Calculated properties

compound & symmetry & case & theory & remark & surface energy [J/m2] \\
\hline
ZrNb₂MoN₄(112̄0) surface & P3m1 & 6.0 Å thick & DFT (PBEsol) & - & 2.4 \\
TaW₂Mo₂(0001) surface & R3̄m & 9.1 Å thick & PET-OMAD-S (machine-learned potential) & - & 3.1 \\
BaBi₅(100) surface & Immm & 10.1 Å thick & SCAN+rVV10 & doubtful: it includes the strain energy of another functional's geometry & 0.5 \\
MgPd5Zn2 & I4/mmm & (100) surface, 10.2 Å film & r2SCAN meta-GGA & - & 1.5 \\
Hf₃Sb(100) surface & I4̄ & 11.1 Å thick & PET-OMat-S (machine-learned potential) & - & 1.5 \\
CaNi₄Ge₆(001) surface & I4̄2m & 13.1 Å thick & r2SCAN meta-GGA & - & 0.7 \\
MoPd3 & R-3m & (11-20) surface, 6.9 Å film & DFT (PBEsol) & - & 2.2 \\
Y5CS5 & C2/m & (100) surface, 17.2 Å film & r2SCAN meta-GGA & - & 1.4 \\
KZrTe₂(112̄0) surface & R3m & 6.1 Å thick & optB88-vdW & doubtful: it includes the strain energy of another functional's geometry & 0.4 \\
Co₂Si₃(0001) surface & P3̄m1 & 9.3 Å thick & DFT (PBEsol) & doubtful: a missing or small moment may come from starting with too little spin, or none & 1.8 \\
BaZnTiSe₄(100) surface & P4/nbm & 4.1 Å thick & PET-OMat-S (machine-learned potential) & - & 0.2 \\
ScCrO3 & Pnma & (001) surface, 5.0 Å film & HSE06 hybrid DFT & not the ground state & 1.7 \\
Mg₅Ag₄Cu(110) surface & P4/mmm & 9.1 Å thick & HSE12s & doubtful: it includes the strain energy of another functional's geometry & 0.9 \\
Ti₅Mo(110) surface & P1̄ & 10.5 Å thick & PET-MAD-S 1.6 (machine-learned potential) & - & 2.4 \\
Ti4MnCo5 & P4/mmm & (110) surface, 8.3 Å film & r2SCAN meta-GGA & doubtful & 2.4 \\
K₂ZnF₄(100) surface & I4/mmm & 10.2 Å thick & HISS & doubtful: it includes the strain energy of another functional's geometry & 0.4 \\
Ba₅RhAu₂(010) surface & Pbam & 13.4 Å thick & r2SCAN+SOC & doubtful: it includes the strain energy of another functional's geometry & 0.3 \\
Pb₂SeTe(010) surface & C2/m & 17.8 Å thick & DFT (PBEsol) & - & 0.4 \\
Au₂InSn(100) surface & Pmmn & 6.4 Å thick & HSEsol & doubtful: it includes the strain energy of another functional's geometry & 0.9 \\
Cs2Sb & Pnma & (100) surface, 16.0 Å film & N12 & doubtful: it includes the strain energy of another functional's geometry & 0.1 \\
RhAuCu2 & P4/mmm & (110) surface, 5.8 Å film & DFT-LDA & doubtful: it includes the strain energy of another functional's geometry & 2.1 \\
La₂Pd₂In(100) surface & P4/mbm & 7.8 Å thick & MACE-MPA-0 (machine-learned potential) & - & 1.0 \\
TaRhNiZn(100) surface & I4̄m2 & 5.8 Å thick & r2SCAN meta-GGA & - & 2.5 \\
MgLa₂P₂(100) surface & P4/mbm & 11.5 Å thick & DFT (PBEsol) & - & 1.6 \\
NiCu(101̄0) surface & P6₃/mmc & 6.4 Å thick & DFT (PBEsol) & - & 2.1 \\
RbAgO₂(100) surface & Cmcm & 4.6 Å thick & DFT-LDA & doubtful: it includes the strain energy of another functional's geometry & 0.2 \\
Pb₄Se₃Te(001) surface & P2₁/m & 10.1 Å thick & SCAN & doubtful: it includes the strain energy of another functional's geometry & 0.4 \\
Ni₇Cu₂(101̄0) surface & P6̄2m & 17.6 Å thick & MACE-MPA-0 (machine-learned potential) & - & 2.0 \\
AuSn₅P₄(100) surface & I4/mmm & 5.9 Å thick & r2SCAN meta-GGA & doubtful: the cells may differ in a second way, such as a distortion that only some of them made, so their differences needn't come from the stated change & 0.7 \\
CsRbAuP & Ama2 & (010) surface, 15.2 Å film & DFT-LDA & doubtful: it includes the strain energy of another functional's geometry & 0.6 \\
HfTeH2 & R3m & (11-20) surface, 8.9 Å film & DFT-LDA & doubtful: it includes the strain energy of another functional's geometry & 0.9 \\
KBiS₂(101̄0) surface & P3̄m1 & 7.0 Å thick & HSE06 hybrid DFT & doubtful: it includes the strain energy of another functional's geometry & 0.2 \\